Computed values

Compound, Case, Functional, Remark, Luminescence band width at 0 K for capture of a hole by the defect with charge 0 [eV]
ZnO, "lead dopant on a zinc site (PbZn), μ_tot(q = +1) = 1 μB, μ_tot(q = 0) = 0 μB", HSE06, such values missed their lab check, 0.43